Computed values

[DFT-r2SCAN] the Σ35 (513)[11-2] symmetric tilt grain boundary in fluorite NiSi2 (remark: not checked against measurements; a lower structure may exist; the cut leaves faces that lie above the crystal's plain ones): work of separation = 2.17 J/m²
[r²SCAN+rVV10] bare TiN(100) surface, reaction benzotriazole → C6H4N3* + H* (by N-H scission, with the H going to the surface's N), 1.16 nm² cell (remark: this method missed its lab check on barriers): activation barrier (from the adsorbed state) = 0.57 eV, transition-state energy (relative to the separated reactants) = -1.08 eV
[ωB97M-V/SMD//B3LYP-D4] aqueous GaCl₂(H₂O)-PH₂ + HBr reaction (Ga–P cleavage, GaP cluster model), 3 further explicit waters, etchant at 1 mol/L, its parts already together, a path on which the metal first binds the new group (remark: this method missed its lab check; includes the metal's uptake of water; the metal may hold too few waters): electronic energy of the reactant complex relative to the separated reactants = -44.8 kJ/mol, electronic energy of the first transition state relative to the separated reactants (H transfer) = -3.0 kJ/mol, electronic energy of the first intermediate relative to the separated reactants (with the bond whole and no new group other than water on the metal) = -39.5 kJ/mol, electronic energy of the second transition state relative to the separated reactants (Ga-Br forms) = -33.7 kJ/mol, electronic energy of the second intermediate relative to the separated reactants (with the bond whole and a new group other than water on the metal) = -60.2 kJ/mol, electronic energy of the third transition state relative to the separated reactants (Ga-P breaks) = -59.7 kJ/mol
[DFT-r2SCAN] α-Al2O3 (R-3c), vacancy of O, charge -2 (remark: such values missed their lab check): initial-state O 1s binding-energy shift from the perfect crystal (one atom 2.6 Å from the defect's centre, the lower in value of 2 sorts there) = -0.90 eV, initial-state O 1s binding-energy shift from the perfect crystal (one atom 2.6 Å from the defect's centre, the higher in value of 2 sorts there) = -0.70 eV, initial-state O 1s binding-energy shift from the perfect crystal (one atom 2.7 Å from the defect's centre, the 4th highest in value of 4 sorts there) = -1.37 eV, initial-state O 1s binding-energy shift from the perfect crystal (one atom 2.7 Å from the defect's centre, the 3rd highest in value of 4 sorts there) = -0.93 eV, initial-state O 1s binding-energy shift from the perfect crystal (one atom 2.7 Å from the defect's centre, the 2nd highest in value of 4 sorts there) = -0.83 eV, initial-state O 1s binding-energy shift from the perfect crystal (one atom 2.7 Å from the defect's centre, the highest in value of 4 sorts there) = -0.60 eV
[r²SCAN+rVV10] Ruddlesden-Popper Ca2ZrO4, (001) film at +2% biaxial strain, space group Pbca (remark: not checked against measurements): mean bond length of Ca = 2.368 Å, shortest bond of Ca = 2.237 Å, effective coordination number of Ca = 5.2, largest displacement of Ca from its ideal site = 0.35 Å, mean bond length of Zr = 2.119 Å, shortest bond of Zr = 2.073 Å
[PBEsol ΔSCF on r²SCAN+rVV10 geometries] bare (001) surface of C54-TiSi₂, C atom (bonded to H, C and N) of intact adsorbed pyridine, coverage 0.64 per nm² (remark: its lab check passed, but had no case like this; the thin slab distorts; the surface is metastable, as it has a lower form): core-level C 1s binding energy (from the Fermi level, calibrated to one measured line) = 284.85 eV
[RPBE//rev-vdW-DF2] reaction Ru(tmm)(CO)3* → Ru(CH2C(CH)CH2)(CO)3* + H* on Ru/Si-terminated CsCl-type RuSi(110) precovered with 2.4 tmm per nm², 1.7 nm² cell, tmm: trimethylenemethane (remark: the reactant is unbound in this method, so this means little): activation barrier from the adsorbed reactant = 2.29 eV
[HSE06 on r²SCAN+rVV10 geometries] Pca2_1 Hf₀.₅Zr₀.₅O₂ (110) slab in vacuum (5 cation layers), polar axis c, Hf and Zr in alternate planes, bare (remark: this method missed its lab check; the k-mesh can miss a band edge): ionisation energy (from the bulk band edge, face with the higher vacuum level) = 7.12 eV, ionisation energy (from the bulk band edge, face with the lower vacuum level) = 6.84 eV
[RPBE//r²SCAN+rVV10] Si(111), with one H on each top Si atom, etch step (*Si)2SiBr2 + Br(g) → (*Si)SiBr3 + *Si• (Br• breaking the Si-Si back bond; once the site has reacted with 1 HBr), 1.15 nm² cell (remark: r2SCAN+rVV10 missed its lab check on barriers; its electronic state is in doubt; semilocal DFT tends to lower or remove radicals' barriers; the path was followed in a higher electronic state; the saddle covers only a later part of the step; without the halogen atom's spin-orbit coupling): transition-state energy (relative to the separated reactants) = -0.36 eV
[RPBE//rev-vdW-DF2] step in which adsorbed CH₃C(C)CH₂ and adsorbed O react to give adsorbed CH₃C(C)CH and adsorbed OH on Mo(110) (remark: not checked against measurements): reaction energy (each species adsorbed separately) = 0.63 eV
[DFT-r2SCAN] rock-salt TiC(001) / hcp Ru(0001) junction, listed from the bottom up, matched at 10:15 surface cells, strained by up to 1.3%, each crystal's close-packed rows turned from the last one's by 4° (remark: this method missed its lab check; an idealized interface): work of adhesion (between the lower TiC and the upper Ru) = 3.14 J/m²
[ωB97M-V/C-PCM//B3LYP-D4] aqueous cleavage of the Ti-N bond of Ti(OOH)(OH)2-NHTi(OH)3 (a cluster model of titanium nitride in peroxide) by HO2⁻ (keeping its O-O bond), 3 further explicit waters, etchant at 1 mol/L, a path on which the metal first binds the new group (remark: this method missed its lab check; includes the metal's uptake of water; the metal may hold too few waters; forms with a further bridge, which can be much lower, were left out): Gibbs energy of the fourth transition state relative to the separated reactants (Ti-N breaks, 25 °C) = -56.6 kJ/mol, Gibbs energy of the product complex relative to the separated reactants (25 °C) = -130.5 kJ/mol
[DFT-r2SCAN] beta-Ga2O3 (C2/m), H on O's site, on the 4i site with 3 Ga neighbours at a mean 1.87 Å: distance from the H atom to its nearest neighbour, Ga (charge +1) = 1.72 Å, displacement of the H atom from the lattice site (charge +1) = 0.31 Å, distance from the H atom to its nearest neighbour, Ga (charge -1) = 1.50 Å, displacement of the H atom from the lattice site (charge -1) = 0.64 Å
[DFT-HSE06] 4H-SiC (P6₃mc, #186), Ptᵢ, in the lowest form on its migration path (remark: not checked against measurements): relaxation volume (charge 0) = 21.6 Å³
[r²SCAN on r²SCAN+rVV10 geometries] bare m-HfO₂(1̄11) surface, N atom (in C9H17HfN2; bonded to 2 C and Hf, and to Hf of the surface; one of 2 alike) of the adsorbed product of the step HfCp(NMe2)3 → Hf(C5H5)(NMe2)2* + NMe2*, coverage 0.76 per nm² (remark: the product may have lower forms): Bader charge of N (ground state) = -1.31 e, Bader charge of N (with the core hole, counting its charge) = -1.22 e, adsorbate's gain of Bader electrons with the core hole (which overstates the charge transfer) = 0.23, range of the initial-state N 1s shifts over the like atoms (highest less lowest) = 0.33 eV
[B3LYP-D4/C-PCM with no outer waters] [Ga(H₂O)₆]³⁺ in aqueous solution, octahedral, singlet: highest harmonic wavenumber = 3785 cm-1
[ωB97M-V/SMD//B3LYP-D4] cleavage by aqueous NH₃ of the Ti–N bond in a Ti(OH)₃-NHTi(OH)₃ cluster modeling the oxidized surface of titanium nitride, 3 further explicit waters, etchant at 1 mol/L, a path on which the metal first binds the new group (remark: this method missed its lab check; the change with temperature is unreliable; the metal has fewer neighbors than in many solids, so may react far more easily than its film; the metal may hold too few waters; ωB97M-V's barriers on metals are below measured ones; forms with a further bridge, which can be much lower, were left out): Gibbs energy barrier at 80 °C (largest rise from the reactants or any minimum reached first) = 46.2 kJ/mol, log10 of the Eyring rate per bond in s⁻¹ (80 °C, 1 mol/L of etchant) = 6.0
[r²SCAN + T-matrix and Boltzmann transport] zinc blende BP (F4̄3m, #216), Sb_{P}, neutral, 1e20 defects/cm³, 300 K, relaxation-time approximation (remark: this method missed its lab check): phonon frequency (below which 50% of the heat is carried) = 6.1 THz, phonon mean free path (below which 50% of the heat is carried) = 90 nm
[r²SCAN+rVV10] anatase TiO₂:Al,H (2 Al replacing Ti, 2 interstitial H, 8-formula-unit cell), lowest arrangement found, stress-free, space group P21 (remark: not checked against measurements): shortest lattice constant = 3.719 Å, middle lattice constant = 3.719 Å, longest lattice constant = 9.572 Å, volume per formula unit = 33.10 Å³, largest displacement from an ideal site = 0.52 Å
[r²SCAN+rVV10] copper (111) surface, bare before adsorption, with 18.2 × 10¹⁴ F atoms/cm² adsorbed, 0.66 nm² cell (remark: a rebuilt layer, which a real surface needn't reach; from a provisional projection): mean ICOHP of the intact back bonds to Cu before the modification (surface Cu bonded to 1 F of the added atoms) = -0.85 eV, mean ICOHP of the intact back bonds to Cu after the modification (surface Cu bonded to 1 F of the added atoms) = -0.83 eV
[HSE06 on r²SCAN+rVV10 geometries] Nb in place of Ti at the 180° domain wall on (100) in tetragonal BaTiO3, with a and b clamped to SrTiO3, charge +1, defect at (0.5, 0.5, 0.5) of the non-polar parent's cell, one defect per 65 Å² of wall, wall moving held flat (remark: not checked against measurements; uncorrected for its images' field, which can attract the wall; may not be converged with the cell's length): barrier for the wall to step through the defect (easier direction) = 0.313 eV, barrier for the wall to step through the defect (harder direction) = 0.314 eV, highest overall climb for the wall to pass the defect (easier direction) = 0.414 eV, highest overall climb for the wall to pass the defect (harder direction) = 0.415 eV
[HSE06 (partly with r²SCAN force constants)] m-ZrO₂ (remark: the longest shear waves are probably too slow): direction-averaged slow transverse sound speed = 3.72 km/s, direction-averaged fast transverse sound speed = 4.47 km/s
[DFT-r2SCAN] non-crystalline InGaZnO₄ formed by cooling at 270 kelvin per picosecond, O atom (bonded to 2 In and 2 Zn; 3.25 Å from the defect) at an O vacancy holding two H (charge +2; as one H on metal and a hydroxyl; the missing O was bonded to 2 In and 2 Zn; nearest metals Zn at 1.7 Å, Zn at 1.9 Å, In at 2.9 Å, In at 3.4 Å and Ga at 3.5 Å) (remark: not checked against measurements; a learned potential made the glass; includes a lasting rearrangement of the glass; without the cell's charged background, about 0.2 eV higher per unit of positive charge; with the core hole its sign may differ): initial-state O 1s binding-energy shift (relative to its element's mean in the defect-free film) = -0.34 eV, initial-state O 1s binding-energy shift (relative to the same atom without the defect) = 0.16 eV
[DFT-r2SCAN] amorphous In-Ga-Zn oxide (In:Ga:Zn = 2:1:1), Zn atom (bonded to 4 O; 3.66 Å from the defect) at an O vacancy holding one H (charge +1; as H on metal; the missing O was bonded to 3 In and 1 Zn; nearest metals Zn at 1.9 Å, In at 2.1 Å, In at 2.5 Å, In at 2.6 Å and Zn at 3.5 Å) (remark: not checked against measurements; a learned potential made the glass; without the cell's charged background, about 0.2 eV higher per unit of positive charge; with the core hole its sign may differ): initial-state Zn 1s binding-energy shift (relative to its element's mean in the defect-free film) = -0.25 eV, initial-state Zn 1s binding-energy shift (relative to the same atom without the defect) = 0.21 eV
[binary-encounter-Bethe (BEB) theory on Hartree-Fock orbitals with an ωB97M-V threshold] gaseous BH3(NH3), name: amminetrihydridoboron (remark: not checked against measurements): electron-impact ionization rate coefficient (Maxwellian electrons, kT = 2 eV) = 2e-16 m³/s, electron-impact ionization rate coefficient (Maxwellian electrons, kT = 3 eV) = 1.6e-15 m³/s, electron-impact ionization rate coefficient (Maxwellian electrons, kT = 5 eV) = 1e-14 m³/s, electron-impact ionization rate coefficient (Maxwellian electrons, kT = 10 eV) = 4.9e-14 m³/s
[rev-vdW-DF2] substitutional Ru at the Ni site 0.1 Å below the Ni/Si-terminated NiSi(010) surface, axes b < a < c (remark: this method missed its lab check on pure metals): substitution energy (Ru taken from solid Ru, Ni returned to ferromagnetic solid Ni) = 0.40 eV, segregation energy (from the like site 5.0 Å deep, negative if this site is favored) = 0.28 eV
[DFT (LDA)] rutile TiO2 with 1 Y for Ti and 1 interstitial H in 16 formula units, lowest arrangement found, stress-free, space group P1, the ideal rutile cell's axes a ≤ b (remark: not checked against measurements; the rutile cell can't hold a distortion that may lower it; the cell is polar, so this may be a frozen ferroelectric's response; undoped rutile TiO2 comes out much too soft; includes local shifts around the defects): ionic polarization from formal charges = 6.2 μC/cm²
[RPBE on r²SCAN geometries] Os (P6₃/mmc, #194), Mo in solid solution (remark: the same calculation in r2SCAN missed its lab check on differences between solutes): equilibrium activation energy of diffusion by vacancies, from its most stable site = 6.06 eV
[DFT-r2SCAN] Ru(100) surface (Fm3̄m, #225), 17.0 Å slab, relaxed in the 1×1 cell, cut between atomic planes 1.89 Å apart, for the outermost Ru atom (remark: r2SCAN probably overstates the clean faces' magnetism): outward displacement from the bulk site = -0.11 Å, lateral displacement from the bulk site = 0.00 Å, Bader charge = -0.05 e, shortest Ru-Ru distance = 2.578 Å
[PBEsol on HSE06 geometries] Si(001)–Si₄O₅N₂ interface, N vacancy (charge +1; 3.0 Å into the amorphous Si4O5N2 from the interface; nearest its centre are O at 0.1 Å, Si at 1.8 Å and Si at 1.8 Å) in a stack (remark: atoms' shifts narrowly missed their lab check; one small model of the interface; atoms move off their sites): initial-state O 1s binding-energy shift caused by the defect (one atom 0.1 Å from the defect's centre) = 2.94 eV, initial-state Si 2p binding-energy shift caused by the defect (one atom 1.8 Å from the defect's centre, the 3rd highest in value of 3 sorts there) = 1.07 eV, initial-state Si 2p binding-energy shift caused by the defect (one atom 1.8 Å from the defect's centre, the 2nd highest in value of 3 sorts there) = 1.39 eV, initial-state Si 2p binding-energy shift caused by the defect (one atom 1.8 Å from the defect's centre, the highest in value of 3 sorts there) = 1.49 eV, initial-state O 1s binding-energy shift caused by the defect (mean over 2 atoms 2.6 Å from the defect's centre) = 1.00 eV, initial-state N 1s binding-energy shift caused by the defect (one atom 2.6 Å from the defect's centre) = 0.95 eV
[r²SCAN-D4//ωB97X-D3(BJ)] product complex of the gas-phase ligand exchange Ni(acac)2 + AlH3 → NiH(acac) + AlH2(acac), triplet; acac: acetylacetonate (remark: not checked against measurements; a ground state's spin is unsure): enthalpy at 298 K relative to the separated reactants = -188.2 kJ/mol
[r²SCAN-D4//ωB97X-D3(BJ)] gaseous InCl2(NSi2H6), name: dichloro(disilylamido)indium (remark: not checked against measurements; the ion is at best metastable): adiabatic ionization energy = 8.92 eV